- Pt6Mn5Ru (C2/m): PBEsol (remark: not the ground state) softest optical mode frequency at q = 0 (negative if unstable) 62.76 cm^-1
- tetragonal V₂CrIr₉ intermetallic (#123): MACE-MPA-0 (machine-learned potential) softest optical mode frequency at q = 0 (negative if unstable) 88.28 cm^-1
- tetragonal VRe₇ intermetallic (#123): PET-OMat-S (machine-learned potential) softest optical mode frequency at q = 0 (negative if unstable) -91.42 cm^-1
- SrLi2Se2 (C2/c): PET-OMat-S (machine-learned potential) softest optical mode frequency at q = 0 (negative if unstable) -62.23 cm^-1
- tetragonal Sr₂LiAl₇ intermetallic (#115): PBEsol softest optical mode frequency at q = 0 (negative if unstable) 72.57 cm^-1
- Cu3In2 (Fddd): SevenNet-l3i5 (machine-learned potential) softest optical mode frequency at q = 0 (negative if unstable) -51.55 cm^-1
- Cd2ZnO2Cl2 (C2/m): SevenNet-l3i5 (machine-learned potential) softest optical mode frequency at q = 0 (negative if unstable) 29.74 cm^-1
- cubic TiMo₂ intermetallic (#227): MACE-MPA-0 (machine-learned potential) softest optical mode frequency at q = 0 (negative if unstable) 119.7 cm^-1
- tetragonal VFe₆Ir intermetallic (#123): SevenNet-0 (machine-learned potential) softest optical mode frequency at q = 0 (negative if unstable) 31.30 cm^-1
- tetragonal Se1 Te2 Zn3 (#119): PET-MAD-S 1.6 (machine-learned potential) softest optical mode frequency at q = 0 (negative if unstable) 58.47 cm^-1
- PAs3Te6 (P21/m): PET-MAD-S 1.6 (machine-learned potential) softest optical mode frequency at q = 0 (negative if unstable) 15.34 cm^-1
- tetragonal magnesium lead zinc selenide (MgPbZn₂Se₄) (#121): r2SCAN softest optical mode frequency at q = 0 (negative if unstable) 44.64 cm^-1
- MgBeHg4Se6 (P3m1): SevenNet-0 (machine-learned potential) softest optical mode frequency at q = 0 (negative if unstable) 15.12 cm^-1
- orthorhombic magnesium silver bromide (Mg₂AgBr₅) (#63): PET-MAD-S 1.6 (machine-learned potential) softest optical mode frequency at q = 0 (negative if unstable) -36.91 cm^-1
- tetragonal NbPt₃ intermetallic (#139): MACE-MPA-0 (machine-learned potential) softest optical mode frequency at q = 0 (negative if unstable) 97.49 cm^-1
- cubic vanadium iridium nitride (V₃IrN) (#221): PET-OMat-S (machine-learned potential) softest optical mode frequency at q = 0 (negative if unstable) 117.4 cm^-1
- trigonal CuAuAgSn₂ intermetallic (#156): PBEsol softest optical mode frequency at q = 0 (negative if unstable) 42.75 cm^-1
- tetragonal Sc₂Rh₄TlAl intermetallic (#123): HSEsol softest optical mode frequency at q = 0 (negative if unstable) 115.0 cm^-1
- cubic strontium uranium nickel oxide (Sr₂UNiO₆) (#225): PBEsol softest optical mode frequency at q = 0 (negative if unstable) -156.7 cm^-1
- tetragonal YRh₂Al₂ intermetallic (#139): PBEsol softest optical mode frequency at q = 0 (negative if unstable) 114.4 cm^-1
- monoclinic La₄CoBi₂ intermetallic (#11): PBEsol softest optical mode frequency at q = 0 (negative if unstable) 26.45 cm^-1
- cubic ordered Be₃Cd₀.₅Hg₀.₅Te₄ (#216): PBEsol softest optical mode frequency at q = 0 (negative if unstable) 39.89 cm^-1, onset energy of strong light absorption (abs. coeff. 10/μm) 2.546 eV, reflectance at 589 nm 30.31 %, refractive index n (λ = 589 nm) 3.440, extinction coefficient k at 589 nm 0.175, refractive index n (λ = 193 nm) 1.282
- triclinic C₁₀H₁₀Cl₂CdN₆O₂ (#2), at 3 GPa: r2SCAN+D3(BJ) softest optical mode frequency at q = 0 (negative if unstable) 30.30 cm^-1
- hexagonal rubidium cobalt oxide (RbCoO₂) (#194): r2SCAN softest optical mode frequency at q = 0 (negative if unstable) 75.72 cm^-1
- tetragonal lanthanum iron cobalt carbide (LaFe₂CoC) (#123): PBEsol softest optical mode frequency at q = 0 (negative if unstable) 110.5 cm^-1
- ScRh4In3 (R-3m): MACE-MPA-0 (machine-learned potential) softest optical mode frequency at q = 0 (negative if unstable) 86.09 cm^-1
- orthorhombic ordered Ba₀.₅Ca₀.₅TiO₃ (#25), in the BaSrTi₂O₆ lattice: HSE06 softest optical mode frequency at q = 0 (negative if unstable) -63.01 cm^-1
- Sc2Bi2Sb2S9 (Cm): PET-OMAD-S+D3(BJ) (machine-learned potential) softest optical mode frequency at q = 0 (negative if unstable) 49.69 cm^-1
- trigonal Fe₂Pd₇ intermetallic (#162): MACE-MPA-0 (machine-learned potential) softest optical mode frequency at q = 0 (negative if unstable) 74.92 cm^-1
- orthorhombic niobium molybdenum oxide (Nb₂MoO₈) (#35): PBEsol softest optical mode frequency at q = 0 (negative if unstable) -275.8 cm^-1, onset energy of strong light absorption (abs. coeff. 10/μm) 2.661 eV, reflectance at 589 nm 24.98 %, refractive index n (λ = 589 nm) 2.998, extinction coefficient k at 589 nm 0.025, refractive index n (λ = 193 nm) 1.543
- tetragonal Fe2 Ni1 Pt1 Sn4 V4 (#82): PBEsol softest optical mode frequency at q = 0 (negative if unstable) 71.45 cm^-1
- C2H10N2OSe3W (P21/c): PET-OMat-S+D3(BJ) (machine-learned potential) (remark: doubtful: it relaxed to a cell whose proportions differ from the given one's by over 8%) softest optical mode frequency at q = 0 (negative if unstable) 31.94 cm^-1